r2SCAN predicts that Co₂La₈N (space group C2/m) has an elastic stiffness C46 of 1.3 GPa. r2SCAN+U predicts that heterosite FePO₄ has an elastic stiffness C11 of 160 GPa, an elastic stiffness C12 of 5.0 GPa, an elastic stiffness C13 of 44.2 GPa, an elastic stiffness C22 of 145 GPa, an elastic stiffness C23 of 7.7 GPa and an elastic stiffness C33 of 131 GPa. r2SCAN+rVV10 gives C₂₄H₃₀Ho₂O₁₈P₆ (space group P1̄) an elastic stiffness C24 of -1.2 GPa, an elastic stiffness C25 of 3.0 GPa, an elastic stiffness C26 of 3.3 GPa, an elastic stiffness C34 of -12.9 GPa, an elastic stiffness C35 of -6.9 GPa and an elastic stiffness C36 of -0.8 GPa. r2SCAN predicts that MnPd12Cu6 (space group R-3) has an elastic stiffness C15 of -23.4 GPa. r2SCAN gives CdAu₃ (space group I4/mmm) an elastic stiffness C11 of 151 GPa, an elastic stiffness C12 of 119 GPa, an elastic stiffness C13 of 122 GPa, an elastic stiffness C33 of 155 GPa, an elastic stiffness C44 of 37.9 GPa and an elastic stiffness C66 of 26.8 GPa. r2SCAN+rVV10 gives WS₂ (space group P6̄m2) (remark: elastically unstable) an elastic stiffness C11 of 234 GPa, an elastic stiffness C12 of 52.3 GPa, an elastic stiffness C13 of 4.7 GPa, an elastic stiffness C33 of 35.4 GPa and an elastic stiffness C44 of -7.7 GPa. r2SCAN gives Ga₂Y₂Si (space group C2/m) an elastic stiffness C11 of 156 GPa, an elastic stiffness C12 of 56.3 GPa, an elastic stiffness C13 of 29.9 GPa, an elastic stiffness C22 of 135 GPa, an elastic stiffness C23 of 71.7 GPa and an elastic stiffness C33 of 141 GPa. r2SCAN+rVV10 predicts that C₂₀H₂₈Ag₂N₄O₁₀S₂ (space group P1̄) has an elastic stiffness C44 of 7.1 GPa, an elastic stiffness C55 of 3.7 GPa, an elastic stiffness C66 of 7.5 GPa, an elastic stiffness C14 of 1.8 GPa, an elastic stiffness C15 of 0.6 GPa and an elastic stiffness C16 of -2.0 GPa. r2SCAN gives AuAgYSi₂ (space group I4̄m2) an elastic stiffness C11 of 185 GPa, an elastic stiffness C12 of 69.0 GPa, an elastic stiffness C13 of 89.9 GPa, an elastic stiffness C33 of 200 GPa, an elastic stiffness C44 of 70.4 GPa and an elastic stiffness C66 of 44.8 GPa. r2SCAN predicts that Ru₄NbTa₅ (space group C2/m) has an elastic stiffness C44 of 103 GPa, an elastic stiffness C55 of 95.3 GPa, an elastic stiffness C66 of 96.0 GPa, an elastic stiffness C15 of 0.1 GPa, an elastic stiffness C25 of -1.1 GPa and an elastic stiffness C35 of -0.9 GPa. r2SCAN+rVV10 gives Ta₂CSe₂ (space group R3̄m) an elastic stiffness C11 of 271 GPa, an elastic stiffness C12 of 54.0 GPa, an elastic stiffness C13 of 19.8 GPa, an elastic stiffness C33 of 57.7 GPa, an elastic stiffness C44 of 10.4 GPa and an elastic stiffness C14 of -4.1 GPa. r2SCAN gives CaPd3P (space group Aea2) an elastic stiffness C11 of 181 GPa, an elastic stiffness C12 of 87.2 GPa, an elastic stiffness C13 of 63.0 GPa, an elastic stiffness C22 of 173 GPa, an elastic stiffness C23 of 75.0 GPa and an elastic stiffness C33 of 176 GPa.